Formula	Symmetry	Functional	Magnetisation μ0M [T]	Spin polarization ratio at the Fermi level [%]
Hf5Mn4Zn	P4/mmm	r2SCAN	0.37	-40
Hf6AuGa	Pm-3	r2SCAN	0.028	-11